Calculated properties

According to r2SCAN+rVV10, Ca2YSe3 in P-3m1, No. 164 has a density ρ of 4.53 g cm⁻³, a formation energy with respect to competing phases of 10 meV/atom, a cohesive energy of 5.04 eV per atom and a N(EF) of 0.23 per eV per atom.

At the r2SCAN+rVV10 level, Y4AgHg3 in I4/mmm shows a density ρ of 8.97 g cm⁻³, a formation energy with respect to competing phases of -1 meV/atom, a cohesive energy of 3.39 eV per atom and a N(EF) of 0.64 per eV per atom.

At the r2SCAN+rVV10 level, ordered GaSb0.125As0.875 in F-43m, No. 216 shows a density ρ of 5.38 g cm⁻³, a formation energy with respect to competing phases of 19 meV/atom and a cohesive energy of 3.42 eV per atom.

According to DFT-r2SCAN, MgSc2Te4 in Fd-3m, No. 227 has a density ρ of 4.67 g cm⁻³, a formation energy with respect to competing phases of 4 meV/atom and a cohesive energy of 4.02 eV per atom.